First-principles data

Ti2CN (space group I41/amd, #141), In diffusion by exchange with a vacancy, alloy with ordered site occupancy, diffusing atom at a Ti lattice site, forming a pair with a missing Ti atom by r²SCAN (remark: this method missed its lab check; diffusion in real samples may be far faster) => diffusion activation energy at the equilibrium vacancy concentration, bulk Ti reference 9.77 eV
β-Ga2O3 (space group C2/m), Re on Ga's site, charge +2, spin 1, on the Ga site with 6 O at a mean 2.00 Å, about C1 symmetry, nucleus: Re with 6 O at 1.88 to 2.05 Å, part of the defect and with the most spin by HSE (remark: transition-metal guests' couplings missed their lab check; the orbital term is left out, and may be large) => anisotropic ¹⁸⁷Re hyperfine constant b (A∥ = a + 2b) 120 MHz
Al0.25Ga0.75N/SiO2 heterostructure formed on the polar surfaces of Al0.25Ga0.75N, O atom (bonded to 1 Si at 1.60 Å and 1 Ga at 1.81 Å with an angle of 120°; 3.1 Å from the defect's centre; 1.0 Å into the amorphous SiO2 from the interface at the metal face (0001) of Al0.25Ga0.75N) at a Ga dangling bond (backed by three N) (charge -1; 0.2 Å into the Al0.25Ga0.75N from the interface at the metal face (0001) of Al0.25Ga0.75N) in a stack by r2SCAN ΔSCF on HSE06 geometries (remark: atoms' shifts narrowly missed their lab check; one small model of the interface) => O 1s core-level shift with respect to the mean binding energy in the interior of a-SiO2 without the defect -2.22 eV
V_O + 2 H near the m-HfO2(001)/a-SiO2 interface, 5.9 Å from interface 1 in m-HfO2 by r²SCAN (remark: one site in one model; the passivant doesn't stay bonded at the defect; not checked against measurements) => binding energy (positive if bound) relative to 2 free H atoms (Fermi level at the VBM of monoclinic HfO2) 8.06 eV
W replacing Ga, plus added H, near the interface of an amorphous HfO2 layer on amorphous InGaZnO4, 6.1 Å deep in a-InGaZnO4, measured from interface 1 by TASK (remark: one site in one model; shallow levels aren't counted; includes a wider rearrangement of the stack) => stable charge state across the a-InGaZnO4 band gap 4 e
aqueous oxidation of the Ge-H bond of Ge(SiH3)3-H (a SiGe cluster model) by H2O2 with HCl, +3 explicit H2O, [preassociated etchant] = 1 M, one-step oxidation by LC-ωPBE-D3(BJ)/SMD//B3LYP-D4 (remark: this method missed its lab check; the change with temperature is unreliable; ωB97M-V's barriers for Ge and SiGe are far above those from measured etch rates) => log10 of the Eyring rate constant per bond (s⁻¹) at 80 °C and 1 M preassociated etchant -9.9
Ti(OH)Br3 + H2O → Ti(OH)2Br2 + HBr (gas-phase protonolysis) by CCSD(T)//ωB97X-D3(BJ) (remark: the same calculation in ωB97M-V missed its lab check on transition metals' reaction enthalpies) => ΔH_rxn at 298 K 18.8 kJ/mol
polar orthorhombic Hf0.75Zr0.25O2 (space group 29) with cation-site Ca at 6.25% and compensating O vacancies on 3.12% of the O sublattice, zero stress, single Hf23Zr7Ca2O62 SQS cell, homogeneous polarization switching with polar and spacer layers interchanged by HSE06 on r2SCAN+rVV10 geometries (remark: not checked against measurements) => ΔEsw (switching barrier) 59.4 meV per formula unit